We ran DFT-r2SCAN on an extra Co atom in silicon-rich hydrogenated amorphous silicon nitride (SiN:H) with 13% H (mean over cells' lowest sites) (remark: not checked against measurements; the glass is a bond-switching model; charge or spin leaves the guest in some cells; an electronic state is unsure; inside a band) and found that its (2+/3+) defect level above the top of the valence band is -0.48 eV. We ran DD-r2SCAN on the P$_{Si}$-V$_{N}$ complex in β-silicon nitride (on the N site with 3 Si neighbours at a mean 1.74 Å, net spin 0 μB at charge 0 and 1 μB at charge -1) (remark: one charge is never the lowest (negative U)) and found that its (-/0) defect level above the top of the valence band is 4.84 eV and its (-/0) defect level below the bottom of the conduction band is 2.11 eV. We ran DD-RSH-CAM on the Be$_{Hf}$ defect in zircon-type hafnium silicate and found that its (2+/3+) defect level above the top of the valence band is 1.55 eV, its (2+/3+) defect level below the bottom of the conduction band is 7.35 eV, its (0/2+) defect level above the top of the valence band is 2.16 eV and its (0/2+) defect level below the bottom of the conduction band is 6.73 eV. We ran G₀W₀@r2SCAN + r2SCAN relaxation energies on interstitial Ag in ScAl7N8 in Cm (an ordered alloy) (remark: a lower state may be missing; less sure for a partly filled d or f shell; a charge may not be stable; an unsure finite-size correction; the carriers may be the host's own; the host's gap may be too narrow; not converged with the cell's size; not checked against measurements) and found that its (2+/3+) defect level above the top of the valence band is 0.07 eV. We ran HISS on the W$_{In}$-V$_{Ga}$ complex in monoclinic IGZO (InGaZnO$_4$) in P2/m (with its cations ordered, on the In site with 6 O neighbours at a mean 2.19 Å, net spin 2 μB at charge +2 and 1 μB at charge +1) (remark: this method missed its lab check) and found that its (+/2+) defect level above the top of the valence band is 1.24 eV and its (+/2+) defect level below the bottom of the conduction band is 2.80 eV. We ran G₀W₀@r2SCAN + r2SCAN relaxation energies on Pb on Li's site in ferroelectric LiNbO3 in R3c (remark: spin-orbit coupling matters here, and is left out; the host's gap is unsure; not converged with the cell's size; not checked against measurements) and found that its (+/3+) defect level above the top of the valence band is 2.63 eV. We ran DFT-HSE06 on the W$_{Al}$ defect in rhombohedral perovskite lanthanum aluminate (remark: spin-orbit coupling matters here, and is left out; less sure for a partly filled d or f shell; r2SCAN misplaces the host's 4f levels; a charge may not be stable; the host's gap may be too narrow) and found that its (-/0) defect level above the top of the valence band is 5.45 eV and its (-/0) defect level below the bottom of the conduction band is 0.03 eV. We ran DFT-r2SCAN on the As$_{Ga}$-Cu$_{Ga}$ complex in zinc-blende gallium arsenide (in its lowest form at each charge) (remark: one charge would lose its carrier to a band) and found that its (0/+) defect level above the top of the valence band is -0.01 eV, its d(E$_T$ − E$_V$)/dp, +1/0 level is -5 meV/GPa and its d(E$_C$ − E$_T$)/dp, +1/0 level is 115 meV/GPa. When the Si$_{C}$-C$_{i}$ complex in cubic carbon (C) in Fd$\bar{3}$m (in its lowest form at each charge) is calculated with DFT-r2SCAN, the (2-/0) defect level above the top of the valence band is 3.33 eV, the d(E$_T$ − E$_V$)/dp, 0/-2 level is 0 meV/GPa and the d(E$_C$ − E$_T$)/dp, 0/-2 level is 5 meV/GPa. When the Al$_{Si}$-B$_{C}$ complex in 3C-silicon carbide (in its lowest form at each charge) is calculated with DD-r2SCAN (remark: the pair may not be bound; not checked against measurements), the (2-/-) defect level above the top of the valence band is 2.24 eV, the d(E$_T$ − E$_V$)/dp, -1/-2 level is 5 meV/GPa and the d(E$_C$ − E$_T$)/dp, -1/-2 level is -7 meV/GPa. When the Au$_{Hf}$ defect in HZO (HfZrO$_4$) in P2$_1$ (an ordered alloy) is calculated with DD-RSH-CAM (remark: spin-orbit coupling matters here, and is left out; less sure for a partly filled d or f shell), the (3-/2-) defect level above the top of the valence band is 3.95 eV and the (3-/2-) defect level below the bottom of the conduction band is 2.77 eV. When the C$_{O}$ defect in A-lanthanum oxide (net spin 0 μB at charge +4 and 1 μB at charge +3, in a metastable form at charge +4) is calculated with HISS (remark: one charge is never the lowest (negative U); this method missed its lab check), the (3+/4+) defect level above the top of the valence band is 3.20 eV and the (3+/4+) defect level below the bottom of the conduction band is 2.69 eV. When the Mn$_{i}$ defect in tetragonal MgZnSe$_2$ in P$\bar{4}$m2 (an ordered alloy) is calculated with r2SCAN+rVV10 with HSE06 band edges (remark: a lower state may be missing; less sure for a partly filled d or f shell; the host's gap may be too narrow), the (+/2+) defect level above the top of the valence band is 1.93 eV, the (+/2+) defect level below the bottom of the conduction band is 1.01 eV, the (0/+) defect level above the top of the valence band is 2.93 eV and the (0/+) defect level below the bottom of the conduction band is 0.01 eV. When an Mo atom dissolved interstitially in amorphous SrTiO$_3$ (mean over cells' lowest sites) is calculated with DD-PBE0 on r2SCAN geometries (remark: not checked against measurements; a learned potential made the glass), the (5+/6+) defect level above the top of the valence band is 2.03 eV, the (4+/5+) defect level above the top of the valence band is 2.70 eV and the (3+/4+) defect level above the top of the valence band is 3.31 eV. When Zr substituting for B in free-standing single-layer h-BN is calculated with dielectric-dependent range-separated hybrid r2SCAN (remark: such values missed their lab check), the (0/+) defect level above the top of the valence band is 3.19 eV and the Fermi-level position of the +1/0 charge-state transition, with the vacuum level as zero is -4.66 eV. When 2% biaxially compressed free-standing ML 2H-WS$_2$ containing one F_S defect is calculated with DFT-HSE06 (remark: such values missed their lab check), the (0/+) defect level above the top of the valence band is 1.23 eV, the (0/+) defect level below the bottom of the conduction band is 1.32 eV, the Fermi-level position of the +1/0 charge-state transition, with the vacuum level as zero is -4.80 eV, the (-/0) defect level above the top of the valence band is 2.18 eV, the (-/0) defect level below the bottom of the conduction band is 0.37 eV and the Fermi-level position of the 0/-1 charge-state transition, with the vacuum level as zero is -3.86 eV. We ran DD-RSH-CAM on Er on Cd's site in Mg3CdTe4 in P-43m (an ordered alloy) (remark: spin-orbit coupling matters here, and is left out; a charge may not be stable; this method missed its lab check; 4f levels left out) and found that its (0/+) defect level above the top of the valence band is 3.15 eV, its (0/+) defect level below the bottom of the conduction band is 0.20 eV, its (-/0) defect level above the top of the valence band is 3.24 eV and its (-/0) defect level below the bottom of the conduction band is 0.12 eV. When Zr on Y's site next to a vacancy of O in cubic Y2O3 in Ia-3 (in its lowest form at each charge) is calculated with DFT-HSE06 (remark: the spin is unsure; not checked against measurements), the (-/0) defect level above the top of the valence band is 5.31 eV, the d(E$_T$ − E$_V$)/dp, 0/-1 level is 22 meV/GPa and the d(E$_C$ − E$_T$)/dp, 0/-1 level is 6 meV/GPa. When Hf on Pt's site in free-standing monolayer 1T-PtSe2 is calculated with r2SCAN+rVV10+SOC (remark: such values missed their lab check), the (0/+) defect level above the top of the valence band is -0.25 eV, the (0/+) defect level below the bottom of the conduction band is 1.64 eV, the Fermi-level position of the +1/0 charge-state transition, with the vacuum level as zero is -6.00 eV, the (-/0) defect level above the top of the valence band is 1.68 eV, the (-/0) defect level below the bottom of the conduction band is -0.29 eV and the Fermi-level position of the 0/-1 charge-state transition, with the vacuum level as zero is -4.07 eV. We ran DD-r2SCAN on the F$_{O}$-Ti$_{Zr}$ complex in monoclinic zirconia (in its lowest form at each charge) (remark: not checked against measurements) and found that its (0/+) defect level above the top of the valence band is 3.72 eV, its d(E$_T$ − E$_V$)/dp, +1/0 level is 17 meV/GPa and its d(E$_C$ − E$_T$)/dp, +1/0 level is -16 meV/GPa. We ran DFT-HSE06 on the Pd$_{Al}$ defect in monoclinic InAl$_7$N$_8$ in Cm (an ordered alloy, on the 2a site with 4 N neighbours at a mean 1.91 Å) (remark: less sure for a partly filled d or f shell; the host's gap may be too narrow) and found that its (0/+) defect level above the top of the valence band is 0.89 eV, its (0/+) defect level below the bottom of the conduction band is 3.65 eV, its (-/0) defect level above the top of the valence band is 2.12 eV, its (-/0) defect level below the bottom of the conduction band is 2.42 eV, its (2-/-) defect level above the top of the valence band is 3.14 eV and its (2-/-) defect level below the bottom of the conduction band is 1.40 eV. When the Pt$_{i}$ defect in sellaite (magnesium fluoride) is calculated with r2SCAN with HSE06 band edges (remark: a lower state may be missing; spin-orbit coupling matters here, and is left out; less sure for a partly filled d or f shell; the host's gap may be too narrow), the (0/+) defect level above the top of the valence band is 5.09 eV, the (0/+) defect level below the bottom of the conduction band is 4.37 eV, the (2-/0) defect level above the top of the valence band is 7.40 eV and the (2-/0) defect level below the bottom of the conduction band is 2.07 eV. When the Ge$_{Al}$-V$_{O}$ complex in α-alumina in R$\bar{3}$c (net spin 1 μB at charge 0 and 0 μB at charge -1) is calculated with DFT-r2SCAN (remark: this method missed its lab check), the (-/0) defect level above the top of the valence band is 5.27 eV and the (-/0) defect level below the bottom of the conduction band is 1.88 eV. We ran DFT-r2SCAN on the Hf$_{Ga}$-N$_{O}$ complex in beta-gallium oxide (in its lowest form at each charge) (remark: the pair may not be bound; not checked against measurements) and found that its (+/2+) defect level above the top of the valence band is 0.28 eV, its d(E$_T$ − E$_V$)/dp, +2/+1 level is -5 meV/GPa and its d(E$_C$ − E$_T$)/dp, +2/+1 level is 50 meV/GPa. When the Pt$_{Ge}$ defect in α-germanium selenide in Pnma is calculated with r2SCAN+rVV10 with HSE06 band edges (remark: spin-orbit coupling matters here, and is left out; less sure for a partly filled d or f shell), the (2-/0) defect level above the top of the valence band is 0.77 eV and the (2-/0) defect level below the bottom of the conduction band is 0.59 eV. We ran r2SCAN+rVV10 on a vacancy of In beside an adatom of H in free-standing monolayer InSe (remark: one charge is never the lowest in HSE06 (negative U); a lower state was found; such values missed their lab check) and found that its (+/2+) defect level above the top of the valence band is -0.07 eV, its (+/2+) defect level below the bottom of the conduction band is 2.14 eV and its Fermi-level position of the +2/+1 charge-state transition, with the vacuum level as zero is -6.33 eV. We ran DD-r2SCAN on the Sb$_{Ga}$ defect in zinc-blende gallium phosphide (in its lowest form at each charge) (remark: not checked against measurements) and found that its (0/+) defect level above the top of the valence band is 1.47 eV, its d(E$_T$ − E$_V$)/dp, +1/0 level is 15 meV/GPa and its d(E$_C$ − E$_T$)/dp, +1/0 level is -33 meV/GPa. We ran r2SCAN with HSE06 band edges on the Si$_{i}$ defect in cubic Zn$_4$SeS$_3$ in P$\bar{4}$3m (an ordered alloy) (remark: a lower state may be missing; a charge may not be stable; the host's gap may be too narrow) and found that its (2-/-) defect level above the top of the valence band is 2.83 eV and its (2-/-) defect level below the bottom of the conduction band is 0.20 eV. We ran DD-r2SCAN on the Fe$_{Ga}$-Zn$_{Ga}$ complex in wurtzite gallium nitride in P6$_3$mc (net spin 4 μB at charge 0 and 5 μB at charge -1, in a metastable form at charge 0) and found that its (-/0) defect level above the top of the valence band is 0.82 eV and its (-/0) defect level below the bottom of the conduction band is 2.87 eV. We ran DD-RSH-CAM on Nb on Bi's site in rhombohedral Bi2Te3 in R-3m (remark: spin-orbit coupling matters here, and is left out; less sure for a partly filled d or f shell; a charge may not be stable; this method missed its lab check) and found that its (+/2+) defect level above the top of the valence band is 0.11 eV, its (+/2+) defect level below the bottom of the conduction band is 0.59 eV, its (0/+) defect level above the top of the valence band is 0.26 eV, its (0/+) defect level below the bottom of the conduction band is 0.44 eV, its (-/0) defect level above the top of the valence band is 0.66 eV and its (-/0) defect level below the bottom of the conduction band is 0.04 eV. We ran r2SCAN with HSE06 band edges + a polaron self-interaction correction on the Ba$_{Zn}$ defect in cubic MgZn$_3$Se$_4$ in P$\bar{4}$3m (an ordered alloy) (remark: may be too deep; the host's gap may be too narrow) and found that its (0/+) defect level above the top of the valence band is 0.25 eV and its (0/+) defect level below the bottom of the conduction band is 2.39 eV. When C on O's site next to F on O's site in alpha-quartz SiO2 in P3221 (net spin 1 μB at charge 0 and 0 μB at charge -1) is calculated with DFT-HSE06, the (-/0) defect level above the top of the valence band is 4.45 eV and the (-/0) defect level below the bottom of the conduction band is 3.37 eV.